{"compound": "tetragonal Sr3Sc2O5Te", "space_group": "P4/mmm, no. 123", "method": "r2SCAN", "formation energy from the elements [eV atom⁻¹]": -3.2}
{"compound": "tetragonal RbKCa2Sb2", "space_group": "P4mm, no. 99", "method": "r2SCAN", "atomic volume [Å³/atom]": 40}
{"compound": "RhPdO2", "space_group": "R-3m", "method": "vdW-DF3-opt1", "electronic density of states near the Fermi level (within about 0.2 eV) [states/eV per atom]": 0.167, "average vF [10⁵ m/s]": 5.264}
{"compound": "LiYPdSi", "space_group": "F-43m", "method": "HSE06", "calculated band-gap energy [eV]": 0.7}
{"compound": "tetragonal YAg2In", "space_group": "I4/mmm, no. 139", "method": "PBEsol", "electronic density of states near the Fermi level (within about 0.4 eV) [states/eV per atom]": 0.360}
{"compound": "ferroelectric LiTaO3", "space_group": "R3c, no. 161", "method": "HSE06", "calculated band-gap energy [eV]": 5.3, "expt.": "band gap = 4.7 eV"}
{"compound": "orthorhombic MgCd3S3Te", "space_group": "Pmn2_1, no. 31", "method": "PBEsol", "Debye temperature from elastic wave velocities [K]": 208.7}
{"compound": "orthorhombic Fe2MnPd", "space_group": "Cmmm, no. 65", "method": "PBEsol", "remark": "not the ground state", "electronic density of states near the Fermi level (within about 0.2 eV) [states/eV per atom]": 1.502, "average vF [10⁵ m/s]": 2.017, "spin polarization near the Fermi level [%]": -2.59, "largest atomic spin magnetic moment [μ_B]": 2.596}